Simulation summary

With r²SCAN+rVV10//rev-vdW-DF2, we obtain for CH₂N* → CH₂* + N* on Mo(110) (remark: the same calculation in rev-vdW-DF2 missed its lab check) a reaction barrier measured from the adsorbed reactant of 0.96 eV.